Crystal & Space group & Method & Calculated electronic band gap [eV] & measured \\
\hline
CdAl4As4S & R3m & DD-RSH-CAM with spin-orbit coupling & 2.35 & - \\
GeSe2 & I-42d, #122 & HSE06 hybrid DFT & 2.65 & GeSe2 (amorphous): optical gap 2.24 eV (298 K, approximate) \\